With PET-OMAD-S (machine-learned potential), we obtain for ordered Ge0.75Sn0.25S0.75Se0.25 (space group R3m, #160) an elastic constant C44 of 41.40 GPa, a Poisson's ratio (Hill average) of 0.263, a longitudinal speed of sound in a polycrystal of 3.956 km/s, a transverse speed of sound in a polycrystal of 2.243 km/s and an elastic Debye temperature of 268.9 K.
Calculations on Rb2SnZn2Te4 (space group C2/m, #12) with HSE06 yield a theoretical band gap of 1.01 eV.
Calculations on LaY3Se6 (space group Fdd2) with DSH yield a theoretical band gap of 2.68 eV.
Calculations on Pd2AuAl3 (space group P4/mmm, #123) (lattice parameters set to Pd2NiAl3 values) with GGA-PBEsol yield a resistivity from phonons at 300 K (in the basal plane) of 6.105 μΩ cm, a resistivity from phonons at 300 K (along c) of 7.194 μΩ cm, an electron-phonon coupling constant λ of 0.342 and an electrons' mean free path at 300 K of 18.34 nm.
With GGA-PBEsol, we obtain for NaAgGa2Te4 (space group I-4, #82) ((001) plane strained biaxially by -0.75%) a theoretical smallest direct gap of 0.743 eV.
With HSE03, we obtain for Hf2S (space group P63/mmc, #194) (+2.4% uniaxial deformation along [11-20]) a theoretical band gap of 0.00 eV.
Calculations on LiBa2NS (space group P4/mmm, #123) with rMGGAC (remark: doubtful: so small a gap may close between the k-points) yield an onset of strong absorption (10 per μm) of 2.571 eV, a reflectance at 589 nm of 17.65 %, a refractive index at 589 nm of 2.393, an extinction coefficient at 589 nm of 0.332, a refractive index at 193 nm of 2.061 and an extinction coefficient at 193 nm of 1.163.
Calculations on ordered Cs1.5Na1.5P (space group R-3m, #166) with PBEsol+D3 (remark: without LO-TO splitting) yield a highest zone-center phonon of 308 cm-1.
Calculations on ordered Mg2Si0.5Ge0.5O4 (space group I-4, #82) with r²SCAN yield an electron effective mass of 0.40 m_e.
With HSE06+D3(BJ), we obtain for AgAlSSe (space group Pm) a theoretical band gap of 1.23 eV.
With GGA-PBEsol, we obtain for InSnBi (space group F-43m, #216) a formation energy of 0.13 eV/atom.
Calculations on ordered Sn2.5Ge0.5SiC (space group Cm, #8) with LAK (remark: doubtful: it includes the strain energy of another functional's geometry) yield a formation energy of 0.57 eV/atom.
Calculations on CdZn3Te4 (space group R3m) (+3% uniaxial strain along [11-20]) with WC yield a theoretical smallest direct gap of 0.899 eV.
Calculations on AgHg2I5 (space group P1, #1) with GGA-PBEsol yield a mean electronic relative permittivity of 5.559 and a long-wavelength refractive index (mean over directions) of 2.358.
Calculations on MoWIrCu (space group F222, #22) with HSE06 yield a density of states within about 0.4 eV of the Fermi level of 0.658 states/eV per atom, a highest zone-centre vibration of the computed cell of 238.7 cm⁻¹ and an energy of mixing from W2IrCu and Mo2IrCu in the I4/mmm structure of -8.934 meV/atom.
With AM05, we obtain for AuNiTe2 (space group R-3m, #166) a volume of 20.4 Å³/atom.